Within harmonic transition-state theory on RPBE//rev-vdW-DF2, the surface reaction CH2CHCHCH2O(ads) + O(ads) → CH2CHCHCHO(ads) + OH(ads) on Ir(211) is found to have a log10 of the forward rate constant in s⁻¹ (200 °C, per site at unit coverages) of -12.0, a log10 of the forward rate constant in s⁻¹ (300 °C, per site at unit coverages) of -7.7, a log10 of the forward rate constant in s⁻¹ (400 °C, per site at unit coverages) of -4.6 and a log10 of the backward rate constant in s⁻¹ (300 °C, per site at unit coverages) of -11.1.

Within PBEsol ΔSCF on r²SCAN geometries, C on Si's site next to Ga on Si's site in alpha-quartz SiO2 (space group P3221) (charge -1, atom: Ga with 4 O at 1.81 to 1.85 Å, part of the defect) (remark: such values missed their lab check, which had only other elements) is found to have a core-level Ga 2p binding-energy shift (relative to Ga on Si's site at charge -1) of 0.31 eV.

Within RPBE//r²SCAN+rVV10, the reaction MoO2Cl2 → MoOCl2* + O* (dissociative adsorption) on bare Mo(110) (1.12 nm² cell) (remark: not checked against measurements; other bonds change too) is found to have a reaction energy (from the separated reactants to the product) of -2.93 eV.

the gas-phase DEA reaction TaH2Cl + e⁻ → TaH2⁻ + Cl was studied in PBE0-D3(BJ)//ωB97X-D3(BJ) (remark: not checked against measurements; a ground state's spin is unsure), where its thermochemical threshold energy at 0 K equals 4.39 eV.

Within r²SCAN+rVV10, the reaction RuCpEt(CO)2 → Ru(C5H5)Et(CO)* + CO* (RuCpEt(CO)2 = dicarbonyl(cyclopentadienyl)(ethyl)ruthenium) at a full inhibitor layer of butanethiol (bound by BuSH → C4H9S* + ½ H2; 5.7 per nm²), less one molecule per cell, on bare Ru(0001) surface (1.57 nm² supercell) (remark: the inhibitors move aside, over an unknown barrier) is found to have a reacting Ru-C distance at the transition state (shorter of two) of 1.88 Å and a reacting Ru-C distance at the transition state (longer of two) of 2.64 Å.

The (110) surface of RhAl (rhodium aluminide) (space group Pm-3m) was studied in optB88-vdW//rev-vdW-DF2 (remark: not checked against measurements), where its surface energy equals 1.82 J/m².

Within r²SCAN+rVV10, the band of the rock of SiH3 bonded to Si (2 modes per cell) at the reacting site after the step Si2H6(g) → Si2H5* + H* (at two bonded surface atoms (bare Ge and bare Ge)) on (110)-oriented silicon with hydrogen surface termination outside the reaction site (cell area 1.3 nm²) (remark: the product may have lower forms) is found to have a harmonic wavenumber (intensity-weighted mean) of 510 cm-1 and a harmonic wavenumber with D in place of H of 384 cm-1.

Within detailed balance with unit sticking on RPBE//rev-vdW-DF2, the Si3H8 adsorbate on the Si termination of TiSi(210) (axis convention b < c < a) (remark: the same calculation in rev-vdW-DF2 missed its lab check on binding energies; an adsorbate has partly split) is found to have a log10 of the desorption rate constant in s⁻¹ (200 °C) of 10.1, a log10 of the desorption rate constant in s⁻¹ (300 °C) of 11.8 and a log10 of the desorption rate constant in s⁻¹ (400 °C) of 12.9.

Within scalar-relativistic Hartree-Fock, an isolated pair of neutral Li and W atoms (lowest electronic state found, relative to the separate atoms) (remark: not checked against measurements; lacks spin-orbit coupling, which matters here) is found to have an interaction energy (0.7 Å apart) of 127.0 eV, an interaction energy (0.8 Å apart) of 79.78 eV, an interaction energy (0.9 Å apart) of 51.12 eV, an interaction energy (1 Å apart) of 33.37 eV, an interaction energy (1.1 Å apart) of 22.43 eV and an interaction energy (1.2 Å apart) of 15.76 eV.

An ordered alloy with silicon at a site fraction x = 1/8 on the aluminum sublattice of AlN (aluminum nitride) (space group P6_3mc) (wurtzite-type, uncharged Al7SiN8 cell in space group P3m1, under pure shear stress along [-12-10] on (10-10), remaining stresses relaxed) was studied in PBEsol, where its true shear stress (at 1.4% shear strain) equals 1.50 GPa, its true shear stress (at 3.5% shear strain) equals 3.69 GPa, its true shear stress (at 7% shear strain) equals 6.91 GPa, its true shear stress (at 10.5% shear strain) equals 9.55 GPa, its true shear stress (at 14% shear strain) equals 11.9 GPa and its true shear stress (at 17.5% shear strain) equals 13.9 GPa.

Within B2GP-PLYP-D3(BJ)//ωB97X-D3(BJ), the gas-phase dissociation Ga(NH2)2 → Ga(NH2) + NH2 (remark: not checked against measurements) is found to have a bond dissociation energy at 0 K of 1.64 eV.

the gas-phase dissociative ionization e⁻ + BH2(tBu) → BH(tBu)⁺ (rearranged) + H + 2 e⁻ was studied in B2GP-PLYP-D3(BJ)//ωB97X-D3(BJ) (remark: not checked against measurements), where its thermochemical threshold energy at 0 K equals 10.19 eV.